Computed values

Mg5ZnS2Se2Te2 (P1) by LDA (remark: doubtful: it includes the strain energy of another functional's geometry) -> energy of mixing ΔE_mix (reference states: Zn3SSeTe and Mg3SSeTe, both in space group Cm) 16.09 meV/atom